Calculated properties

A W–vacancy defect pair (WHf–VO) in ordered Hf0.5Zr0.5O2 (Pc, monoclinic) (polar orthorhombic phase, Hf and Zr in alternate (001) planes, charge +1, spin 1/2, on the O site with 2 Hf and 2 Zr at a mean 2.19 Å, about C1 symmetry, nucleus: Zr with 6 O at 2.06 to 2.23 Å, 3.41 Å from the atom with the most spin) was studied in r2SCAN on HSE06 geometries (remark: hardly checked against measurements for such a metal; the isotropic part lacks core polarization; in a test radical the isotropic part was over 25% off the all-electron value), where its b(⁹¹Zr) (axial hf coupling, A∥ = a + 2b) equals 1.28 MHz. Within HSE06 on r2SCAN geometries, the recoil ejection of H from the surface of SiO2 (α-cristobalite) (101) having 4.9 F per nm², with HF added at 0.6 per nm² (kick along the outward normal to the H atom, which has 1 H-O bond to the surface and is outermost, 1.63 nm² cell at 0 K) (remark: not checked against measurements) is found to have an unrelaxed removal energy of neutral H (all atoms fixed) of 5.58 eV. H_i defect in amorphous In-Nb oxide, cation ratio In:Nb = 5:1 (charge -1, as a hydroxyl whose O is bonded to Nb at 2.04 Å, In at 2.19 Å, with the next O 1.82 Å from H) was studied in r2SCAN (remark: a learned potential made the glass; this method's wavenumbers just missed their lab check), where its ν_O-H (harmonic) equals 3579 cm⁻¹, its length of the O–H bond equals 0.971 angstrom and its Bader net charge on hydrogen equals 0.61 e. gas-phase ligand exchange between PtCl2(CO)2 and SiF4 to form PtClF(CO)2 and SiClF3 was studied in PBE0-D3(BJ)//ωB97X-D3(BJ) (remark: not checked against measurements), where its enthalpy change of the reaction at 298 K equals 118.4 kJ mol⁻¹. the reaction RhCl(CO)2* → Rh(CO)2* + Cl* on Si-terminated MnP-type RhSi(011) (axes b < a < c) precovered with 12.6 Si per nm² (1.58 nm² cell) was studied in harmonic transition-state theory on RPBE//rev-vdW-DF2 (remark: the surface itself rearranges; an adsorbed state may be short-lived; it may split as it lands; the saddle has no imaginary mode on a rigid slab; the search may have missed a lower arrangement of the layer; the saddle is mainly another motion than the bond's breaking; may be too fast, as any rise to the separated fragments isn't counted), where its lg(k_fwd/s⁻¹) at 200 °C equals 11.2, its lg(k_fwd/s⁻¹) at 300 °C equals 11.4 and its lg(k_fwd/s⁻¹) at 400 °C equals 11.6. gaseous CuMe (name: methylcopper) was studied in binary-encounter-Bethe (BEB) theory on G0W0 levels//ωB97X-D3(BJ) (remark: not checked against measurements), where its k_ion (Maxwellian electrons, kBT = 2 eV) equals 3e-16 m³/s, its k_ion (Maxwellian electrons, kBT = 3 eV) equals 2e-15 m³/s, its k_ion (Maxwellian electrons, kBT = 5 eV) equals 1.1e-14 m³/s and its k_ion (Maxwellian electrons, kBT = 10 eV) equals 5.3e-14 m³/s. Within ωB97X-D3(BJ), gaseous Y(OEt)3⁻ (doublet, anion of: triethoxoyttrium) is found to have a net Hirshfeld charge on the Y atom of 0.27 e, a Hirshfeld charge per ethoxo ligand of -0.43 e, a Hirshfeld Nα − Nβ for the Y atom of 0.92 and a Hirshfeld spin population on each ethoxo ligand of 0.03. An In atom (bonded to 6 O at 2.08 to 2.65 Å) in non-crystalline In-Ga oxide of metal composition In:Ga = 1:5 (defect-free, quenched sample 3) was studied in r2SCAN with semicore states (remark: such values missed their lab check, which had only other elements; a learned potential made the glass), where its ¹¹⁵In quadrupolar coupling constant C_Q equals -266 MHz. rutile GeO2 (P42/mnm) with a 4.17% Sb fraction on the Ge sublattice (1.5×10²¹ cm⁻³) (periodic array of neutral dopants, at the undoped r2SCAN lattice, no spin-orbit coupling) was studied in TASK on r2SCAN geometries (remark: the same calculation in HSE06 missed its lab check), where its calculated band gap change of the undoped host at the same electron concentration in a jellium background equals -0.013 eV, its blue shift of the absorption edge of the undoped host at the same electron concentration in jellium equals 1.449 eV, its electron effective mass from the plasma frequency (undoped host in jellium, same n) equals 0.499 m_0 and its unscreened Drude plasma energy with the dopants replaced by jellium at the same free-electron density equals 2.03 eV. Within r2SCAN+rVV10//rev-vdW-DF2, Al(CH3)2Cl(a) → Al(CH3)2(a) + Cl(a) on Al-terminated Al3Ta(110) predosed to a coverage of 7.2 Br atoms/nm² (1.4 nm² cell) (remark: the same calculation in rev-vdW-DF2 missed its lab check on clean surfaces' barriers; the surface itself rearranges; the layer rearranges into a lower form than its reference; the layer has a lower arrangement that the search missed; counts from the reactant's rearranged layer; may include a further rebuilding of the surface) is found to have an activation barrier relative to the adsorbed reactant of 0.68 eV. Ta solute atom in the [001]-tilt Σ5 (210) symmetric grain boundary of bcc W (substituting for W on the boundary plane, one solute atom per 0.90 nm²) was studied in r2SCAN (remark: this method missed its lab check), where its energy of the segregated solute minus that of the solute on a substitutional site in bulk W equals 0.14 eV. An O–Si defect pair (OAs–SiAs) in zinc-blende GaAs (charge 0, Cs symmetry, local vibrational mode: the 3rd highest of 6) was studied in r2SCAN, where its harmonic wavenumber shift Δν on substituting ¹⁸O for ¹⁶O at the defect's oxygen site equals -20.3 cm⁻¹. Within PBE0-D3(BJ)/SMD//B3LYP-D4, the aqueous cleavage of the Si-C bond of SiF3-CF3 (a cluster model of a low-k film, as made or after a plasma) by HF2⁻ (3 further explicit waters, etchant at 1 mol/L, associative path) (remark: this method missed its lab check; the change with temperature is unreliable) is found to have a common logarithm of the transition-state theory (TST) rate per bond per second in 1 molar etchant at 80 °C of -3.4. An O atom (bonded to 4 In; 3.48 Å from the defect) (the lower in coupling of 2 such) at an O vacancy (charge +2; the missing O was bonded to 3 In; nearest metals In at 2.2 Å, In at 2.3 Å, In at 2.4 Å, In at 3.1 Å and In at 3.2 Å) in amorphous In2O3 was studied in LAK on r2SCAN geometries (remark: such values missed their lab check; a learned potential made the glass), where its NQCC C_Q for ¹⁷O equals -2.36 MHz. A Si atom (bonded to H and 3 C) of intact adsorbed SiHMe3 on bare, distorted (100) surface of cubic TaN (coverage 0.65 per nm²) was studied in PBEsol ΔSCF on r2SCAN+rVV10 geometries (remark: not checked against measurements; the thin slab distorts; the surface is metastable, as it has a lower form; the slab is probably too thin, so it may be 0.4 eV off; at best metastable, as a reacted form is lower; the hole is probably overscreened in this small cell), where its core-level Si 2p3/2 binding-energy shift (relative to Si bonded to H and 3 C in gaseous SiHMe3, after adding the adsorbate-free surface's work function) equals -0.89 eV. Within r2SCAN, P21/c ZrO2 (clamped to the polar phase's (011) plane at +2% biaxial strain, in its own lowest orientation) (remark: not checked against measurements) is found to have an energy referenced to the polar Pca21 film of 23.7 meV per formula unit. Al-site Co (CoAl) in alpha-Al2O3 (charge +1, spin 1/2, about C3 symmetry, nucleus: Al with 6 O at 1.84 to 1.98 Å, 2.8 Å from the atom with the most spin, mean of 3 alike) was studied in r2SCAN on HSE06 geometries (remark: the sign means little, as η is near 1), where its quadrupole coupling constant CQ(²⁷Al) equals -1.76 MHz. A free-standing (10-10) slab, 0.44 nm thick, of Pt2Al3 (P-3m1, trigonal) (4 atomic layers, both faces Al-terminated, 300 K, current along [0001]) was studied in r2SCAN (remark: not checked against measurements; very sensitive to the Fermi level), where its ballistic conductance per unit width G/W equals 0.635 G₀/nm, its area-normalized ballistic conductance equals 0.112 ×10¹⁵ S/m², its conductance per unit cross section relative to bulk in the ballistic limit equals 0.351 and its CRTA conductivity divided by the bulk value at identical τ equals 0.180. O at a vacancy of Au near Au on Al's site in AuAl (P21/m) (replacing one 2e Al atom whose nearest neighbor is Au at 2.59 Å, cell with β = 92°) was studied in LAK + defect scattering theory (remark: not checked against measurements), where its direction-averaged residual resistivity per atomic percent in the dilute limit equals 25.8 μΩ cm per at.%. Within r2SCAN, an O atom (bonded to 1 In and 3 Zn; 3.89 Å from the defect) at an O vacancy (charge +2; the missing O was bonded to 2 In and 2 Zn; nearest metals Zn at 2.0 Å, In at 2.4 Å, Zn at 2.6 Å, In at 2.9 Å and Zn at 3.3 Å) in amorphous In-Zn oxide (In:Zn = 1:5) (remark: such values missed their lab check; a learned potential made the glass) is found to have a NQCC C_Q for ¹⁷O of 1.57 MHz and a quadrupole asymmetry parameter η of 0.31. One impact of a neutral 50 eV Ar atom on clean Si(100)-p(2×2) with buckled dimers (incident at 55° from the normal, on a line that passes 1.52 Å from Si 0.7 Å below the top and 1.34 Å from Si 1.4 Å below the top, slab at 0 K, at the moment of the greatest force on the projectile) was studied in r2SCAN+rVV10 on r2SCAN geometries (remark: not checked against measurements; one trajectory, not a mean), where its potential energy with respect to the substrate at rest and the projectile at infinite separation equals 22.12 eV. Within TASK, interstitial H near the Si2N2O/Si(001) interface (0.5 Å into the Si from interface 1, bonded to 1 Si at charge +1, bonded to 1 Si at charge -1) (remark: one site in one model; a metastable level in HSE06; not converged with the cell's size; the same calculation in HSE06 missed its lab check) is found to have a 0/-1 trap level above the silicon valence band edge of 0.16 eV. An O atom (of a hydroxyl; neighbours Ga at 2.03 Å (which has 5 O), In at 2.22 Å (6 O), In at 2.23 Å (5 O); H at 0.963 Å; 0.96 Å from the defect) at interstitial H (charge +1; as a hydroxyl; nearest metals Zn at 2.4 Å, Ga at 2.5 Å, Ga at 2.5 Å, In at 2.7 Å and In at 2.8 Å) in amorphous phase of In-Ga-Zn-O with 1:4:1 cation stoichiometry (1 eV broadening, energy scale calibrated to ZnO's measured peak) was studied in LAK with a full core hole on r2SCAN geometries (remark: not checked against measurements; a learned potential made the glass), where its O K-edge XAS peak cross-section (1st of 2 peaks) equals 1.63 Mb and its X-ray absorption cross-section σ at the 2nd of 2 O K-edge peaks equals 0.69 Mb. InN (P63mc) with Si on 2.78% of the In sites (8.9×10²⁰ cm⁻³) (periodic array of neutral dopants, at the undoped r2SCAN lattice) was studied in r2SCAN (remark: not checked against measurements), where its mean lattice strain Δa/a on cell relaxation equals -0.398 %, its strain along the c axis if the cell were allowed to relax equals -0.310 %, its stress-free strain perpendicular to c equals -0.441 % and its ratio of linear lattice strain to dopant concentration, ε/N equals -4.46 Å3.